compound & symmetry & experiment & functional & result \\
\hline
tetragonal intermetallic Li$_2$Mo$_5$Ga & I4/mmm & - & PBE & ρ$_{calc}$ 7.91 g/cm³; formation energy ΔE$_{cp}$ relative to the most competing phases 504 meV atom⁻¹; cohesion energy 4.28 eV atom⁻¹; Fermi-level density of states 0.84 per eV per atom \\
LuVB4 & Cmmm & - & r²SCAN & ρ$_{calc}$ 7.78 g/cm³; formation energy ΔE$_{cp}$ relative to the most competing phases -25 meV atom⁻¹; cohesion energy 6.42 eV atom⁻¹; Fermi-level density of states 0.15 per eV per atom \\
orthorhombic manganic oxide (Mn$_2$O$_3$) & Immm & Mn2O3 (α, Ia-3): density = 4.89 g/cm³ (298 K) & r2SCAN+U & ρ$_{calc}$ 4.93 g/cm³; formation energy ΔE$_{cp}$ relative to the most competing phases 95 meV atom⁻¹; Fermi-level density of states 0.23 per eV per atom \\
trigonal potassium vanadium tungsten chloride KVWCl$_6$ & P3 & - & r2SCAN+U & ρ$_{calc}$ 3.01 g/cm³; formation energy ΔE$_{cp}$ relative to the most competing phases 15 meV atom⁻¹ \\
rhombohedral magnesium indium selenide (MgIn$_2$Se$_4$) & R-3m & - & r²SCAN & ρ$_{calc}$ 4.83 g/cm³; formation energy ΔE$_{cp}$ relative to the most competing phases -15 meV atom⁻¹; cohesion energy 3.30 eV atom⁻¹ \\
rhombohedral vanadium technetium bromide VTcBr$_6$ & R3 & - & r2SCAN+rVV10 & ρ$_{calc}$ 4.88 g/cm³; cohesion energy 3.44 eV atom⁻¹ \\
LiCeO2 & P21/c & - & r2SCAN+U & ρ$_{calc}$ 5.85 g/cm³; formation energy ΔE$_{cp}$ relative to the most competing phases 12 meV atom⁻¹ \\
tetragonal silver barium oxide AgBa$_2$O$_4$ & I4/mmm & - & r²SCAN & ρ$_{calc}$ 6.56 g/cm³; formation energy ΔE$_{cp}$ relative to the most competing phases 45 meV atom⁻¹; cohesion energy 4.39 eV atom⁻¹; Fermi-level density of states 0.09 per eV per atom \\
cubic manganese cobalt rhodium germanide MnCoRhGe & F-43m & - & PBE & ρ$_{calc}$ 9.23 g/cm³; formation energy ΔE$_{cp}$ relative to the most competing phases 27 meV atom⁻¹; cohesion energy 4.89 eV atom⁻¹; Fermi-level density of states 0.28 per eV per atom \\
In2Te2Se & Imm2 & - & r2SCAN+rVV10 & ρ$_{calc}$ 5.54 g/cm³; formation energy ΔE$_{cp}$ relative to the most competing phases 12 meV atom⁻¹; cohesion energy 3.09 eV atom⁻¹ \\
monoclinic silver telluride AgTe$_3$ & P2$_1$/c & - & r²SCAN & ρ$_{calc}$ 5.68 g/cm³; formation energy ΔE$_{cp}$ relative to the most competing phases 79 meV atom⁻¹; cohesion energy 2.38 eV atom⁻¹; Fermi-level density of states 0.05 per eV per atom \\
tetragonal strontium lanthanum aluminum oxide Sr$_3$La$_2$Al$_2$O$_9$ & I4/mmm & - & r²SCAN & ρ$_{calc}$ 5.72 g/cm³; formation energy ΔE$_{cp}$ relative to the most competing phases -2 meV atom⁻¹; cohesion energy 6.26 eV atom⁻¹ \\
trigonal intermetallic Fe$_3$Ir$_4$Al & P-3m1 & - & r²SCAN & ρ$_{calc}$ 14.89 g/cm³; formation energy ΔE$_{cp}$ relative to the most competing phases 3 meV atom⁻¹; cohesion energy 6.17 eV atom⁻¹; Fermi-level density of states 0.29 per eV per atom \\
tetragonal lithium cobalt germanide LiCoGe & P4/nmm & - & r²SCAN & ρ$_{calc}$ 5.25 g/cm³; formation energy ΔE$_{cp}$ relative to the most competing phases -4 meV atom⁻¹; cohesion energy 3.62 eV atom⁻¹; Fermi-level density of states 0.28 per eV per atom \\
tetragonal lanthanum(II) bromide (LaBr$_2$) & I4/mmm & - & PBE & ρ$_{calc}$ 4.79 g/cm³; formation energy ΔE$_{cp}$ relative to the most competing phases 9 meV atom⁻¹; cohesion energy 4.14 eV atom⁻¹; Fermi-level density of states 0.36 per eV per atom \\
orthorhombic Ac$_2$MgSiO$_6$ & Cmc2$_1$ & - & r²SCAN & ρ$_{calc}$ 6.74 g/cm³; formation energy ΔE$_{cp}$ relative to the most competing phases 118 meV atom⁻¹; cohesion energy 6.40 eV atom⁻¹ \\
Sc4Ni7Si6 & Im-3m & - & r²SCAN & ρ$_{calc}$ 5.46 g/cm³; formation energy ΔE$_{cp}$ relative to the most competing phases 53 meV atom⁻¹; cohesion energy 5.28 eV atom⁻¹; Fermi-level density of states 0.69 per eV per atom \\
MnPd3O4 & Pm-3n & - & r2SCAN+U & ρ$_{calc}$ 7.80 g/cm³; formation energy ΔE$_{cp}$ relative to the most competing phases 101 meV atom⁻¹ \\
orthorhombic YCoC$_2$H & Amm2 & - & PBE & ρ$_{calc}$ 5.80 g/cm³; formation energy ΔE$_{cp}$ relative to the most competing phases 30 meV atom⁻¹; cohesion energy 5.77 eV atom⁻¹; Fermi-level density of states 0.18 per eV per atom \\
Tl-1212 TlSr$_2$YCu$_2$O$_7$ & - & - & r²SCAN & ρ$_{calc}$ 6.82 g/cm³; formation energy ΔE$_{cp}$ relative to the most competing phases -4 meV atom⁻¹; cohesion energy 4.99 eV atom⁻¹ \\
CsMg2Si2 & I4/mmm & - & r²SCAN & ρ$_{calc}$ 3.09 g/cm³; formation energy ΔE$_{cp}$ relative to the most competing phases 199 meV atom⁻¹; cohesion energy 2.68 eV atom⁻¹; Fermi-level density of states 0.52 per eV per atom \\
Rb2TlTaS4 & I-42m & - & r2SCAN+rVV10 & ρ$_{calc}$ 4.70 g/cm³; formation energy ΔE$_{cp}$ relative to the most competing phases 27 meV atom⁻¹; cohesion energy 4.32 eV atom⁻¹ \\
tetragonal intermetallic MgPdCuAu & P4/nmm & - & r²SCAN & ρ$_{calc}$ 10.80 g/cm³; formation energy ΔE$_{cp}$ relative to the most competing phases 39 meV atom⁻¹; cohesion energy 3.68 eV atom⁻¹; Fermi-level density of states 0.26 per eV per atom \\
monoclinic potassium palladium aluminum bromide KPdAlBr$_6$ & P2$_1$/m & - & r2SCAN+rVV10 & ρ$_{calc}$ 3.54 g/cm³; formation energy ΔE$_{cp}$ relative to the most competing phases 58 meV atom⁻¹; cohesion energy 3.12 eV atom⁻¹ \\